{"compound": "TiPtSe3Te", "space_group": "Pm", "method": "r2SCAN+rVV10", "electronic DOS in a window of about ±0.2 eV centered on the Fermi energy [states/eV per atom]": 0.123}
{"compound": "tetragonal SrCu2Sb2", "space_group": "P4/nmm", "method": "vdW-DF", "electronic DOS in a window of about ±0.2 eV centered on the Fermi energy [states/eV per atom]": 0.320}
{"compound": "cubic MnCo3(111) slab", "space_group": "Pm-3m", "system": "7.9 Å slab", "method": "vdW-DF-C09", "remark": "doubtful", "electronic DOS in a window of about ±0.2 eV centered on the Fermi energy [states/eV per atom]": 1.817}
{"compound": "L12 MnPt3(111) slab", "space_group": "Pm-3m", "system": "6.7 Å slab", "method": "DFT-PBE", "electronic DOS in a window of about ±0.2 eV centered on the Fermi energy [states/eV per atom]": 1.079, "maximum local spin moment [Bohr magnetons]": 3.935}
{"compound": "cubic Ta(001) slab", "space_group": "Im-3m", "system": "4.9 Å slab", "method": "DFT-PBEsol", "electronic DOS in a window of about ±0.2 eV centered on the Fermi energy [states/eV per atom]": 0.761}
{"compound": "rhombohedral Ca2N(11-20) slab", "space_group": "R-3m", "system": "10.7 Å slab", "method": "DFT-PBE", "electronic DOS in a window of about ±0.2 eV centered on the Fermi energy [states/eV per atom]": 0.359}
{"compound": "tetragonal TiCoNiSi6(100) slab", "space_group": "I4mm", "system": "3.7 Å slab", "method": "DFT-PBE", "remark": "doubtful", "electronic DOS in a window of about ±0.2 eV centered on the Fermi energy [states/eV per atom]": 0.351}
{"compound": "Ga3Sn", "space_group": "Cm", "method": "PBE+D3(BJ)", "electronic DOS in a window of about ±0.2 eV centered on the Fermi energy [states/eV per atom]": 0.282, "mean Fermi velocity ⟨vF⟩ [10⁵ m/s]": 9.685}
{"compound": "TiNiGeSi", "space_group": "Pmn21", "system": "(100) surface, 7.7 Å film", "method": "DFT-r2SCAN", "electronic DOS in a window of about ±0.2 eV centered on the Fermi energy [states/eV per atom]": 0.473}
{"compound": "orthorhombic NbMo(010) slab", "space_group": "Cmmm", "system": "9.1 Å slab", "method": "DFT-r2SCAN", "electronic DOS in a window of about ±0.2 eV centered on the Fermi energy [states/eV per atom]": 0.901}
{"compound": "orthorhombic TaMo(010) slab", "space_group": "Cmmm", "system": "7.0 Å slab", "method": "DFT-PBE", "electronic DOS in a window of about ±0.2 eV centered on the Fermi energy [states/eV per atom]": 1.020}
{"compound": "SrAl4", "space_group": "I4/mmm", "system": "(100) surface, 11.0 Å film", "method": "DFT (LDA)", "electronic DOS in a window of about ±0.2 eV centered on the Fermi energy [states/eV per atom]": 0.408}
{"compound": "rhombohedral Ga2NAs", "space_group": "R3m", "method": "DFT-PBEsol", "electronic DOS in a window of about ±0.2 eV centered on the Fermi energy [states/eV per atom]": 0.131}
{"compound": "Cr2VAs2I2", "space_group": "C2/m", "method": "DFT-PBE", "electronic DOS in a window of about ±0.2 eV centered on the Fermi energy [states/eV per atom]": 0.237, "spin polarisation near the Fermi level [%]": 88.99, "maximum local spin moment [Bohr magnetons]": 3.694}
{"compound": "monoclinic Ba2SrSi6(010) slab", "space_group": "C2/m", "system": "6.0 Å slab", "method": "r2SCAN+D4+SOC", "electronic DOS in a window of about ±0.2 eV centered on the Fermi energy [states/eV per atom]": 0.484}
{"compound": "orthorhombic Mo3Al(010) slab", "space_group": "Immm", "system": "8.8 Å slab", "method": "DFT (LDA)", "electronic DOS in a window of about ±0.2 eV centered on the Fermi energy [states/eV per atom]": 0.904}
{"compound": "NiCu2Al3", "system": "thin (10-10)-oriented layer, ~7 Å thick ({211} of the parent cubic lattice)", "method": "DFT-r2SCAN", "electronic DOS in a window of about ±0.2 eV centered on the Fermi energy [states/eV per atom]": 0.384}
{"compound": "WSi2", "system": "thin (110)-oriented layer, approx. thickness 11 Å, Mo instead of the outermost W", "method": "DFT-PBE", "electronic DOS in a window of about ±0.2 eV centered on the Fermi energy [states/eV per atom]": 0.412}
{"compound": "CsCl-type LiPb(110) slab", "system": "12.4 Å slab", "method": "DFT-r2SCAN", "electronic DOS in a window of about ±0.2 eV centered on the Fermi energy [states/eV per atom]": 0.294}
{"compound": "HfTiSi4", "space_group": "Amm2", "system": "(010) surface, 3.6 Å film", "method": "BLYP", "electronic DOS in a window of about ±0.2 eV centered on the Fermi energy [states/eV per atom]": 0.973}
{"compound": "rhombohedral W2Mo5(0001) slab", "space_group": "R-3m", "system": "19.0 Å slab", "method": "DFT-PBEsol", "electronic DOS in a window of about ±0.2 eV centered on the Fermi energy [states/eV per atom]": 0.704}
{"compound": "NiZnAs2Te2", "space_group": "Pmn21", "system": "(100) surface, 6.5 Å film", "method": "DFT-PBE", "electronic DOS in a window of about ±0.2 eV centered on the Fermi energy [states/eV per atom]": 0.774}
{"compound": "bcc Mo(110) slab", "system": "8.9 Å slab", "method": "DFT-PBE", "electronic DOS in a window of about ±0.2 eV centered on the Fermi energy [states/eV per atom]": 0.954}
{"compound": "rhombohedral Fe3Ni2(0001) slab", "space_group": "R-3m", "system": "8.2 Å slab", "method": "DFT-PBEsol", "electronic DOS in a window of about ±0.2 eV centered on the Fermi energy [states/eV per atom]": 1.436, "spin polarisation near the Fermi level [%]": -69.46, "maximum local spin moment [Bohr magnetons]": 3.063}
{"compound": "L21 Co2ZnGe(110) slab", "system": "6.0 Å slab", "method": "DFT (LDA)", "electronic DOS in a window of about ±0.2 eV centered on the Fermi energy [states/eV per atom]": 0.920}
{"compound": "Pd", "system": "thin (10-10)-oriented layer, with a thickness of about 9 Å", "method": "WC", "electronic DOS in a window of about ±0.2 eV centered on the Fermi energy [states/eV per atom]": 1.648}
{"compound": "MnP-type PdSi", "space_group": "Pnma", "system": "(100) surface, 8.3 Å film", "method": "DFT-PBE", "electronic DOS in a window of about ±0.2 eV centered on the Fermi energy [states/eV per atom]": 0.384}
{"compound": "Ti2HgSn", "system": "thin (110)-oriented layer, film thickness ca. 7 Å, Miller indices {101} referred to the underlying tetragonal lattice", "method": "DFT-PBEsol", "electronic DOS in a window of about ±0.2 eV centered on the Fermi energy [states/eV per atom]": 1.330}
{"compound": "orthorhombic WMo4", "space_group": "Fmmm", "method": "DFT-PBEsol", "electronic DOS in a window of about ±0.2 eV centered on the Fermi energy [states/eV per atom]": 0.594}
{"compound": "Pt2Ga3", "space_group": "P-3m1", "system": "(0001) surface, 10.4 Å film", "method": "DFT-PBE", "remark": "doubtful", "electronic DOS in a window of about ±0.2 eV centered on the Fermi energy [states/eV per atom]": 0.189}
{"compound": "AlRu", "system": "thin (110)-oriented layer, with a thickness of about 8 Å", "method": "DFT-PBE", "electronic DOS in a window of about ±0.2 eV centered on the Fermi energy [states/eV per atom]": 0.863}
{"compound": "orthorhombic TiWGe2Si2", "space_group": "F222", "method": "r2SCAN+D3(BJ)-ATM", "electronic DOS in a window of about ±0.2 eV centered on the Fermi energy [states/eV per atom]": 0.305}